Computed values

Within r²SCAN, Ru2NbIn (P4/mmm) (remark: metallic, and in good metals electrons carry most of the heat) is found to have a B/G ratio of 2.34, a longitudinal speed of sound of 5.62 km s⁻¹, a shear wave velocity of 2.93 km s⁻¹, a Debye sound velocity vD of 3.28 km s⁻¹, a ΘD of 386 K and a glass limit of κ_lat of 1.0 W/(m·K).

Sr3Sn2Si2 (Immm) was studied in r²SCAN, where its density of states at the Fermi energy equals 0.51 per eV per atom.

Fe3GaAs (P-6m2) was studied in r²SCAN, where its electric field gradient Vzz at Ga equals 17.6 ×10²¹ V/m², its EFG asymmetry parameter η at the Ga site equals 0.00, its unsigned quadrupole coupling constant (QCC) of Ga equals 72.8 MHz, its highest ν_NQR(Ga) equals 36.4 MHz, its electric field gradient Vzz at As equals -1.50 ×10²¹ V/m² and its EFG asymmetry parameter η at the As site equals 0.00.

Na3MnPu2Te6 (C2/m) was studied in r2SCAN+rVV10, where its dNN(Mn–Te) equals 2.94 Å, its dNN(Pu–Te) equals 3.09 Å and its dNN(Na–Te) equals 3.18 Å.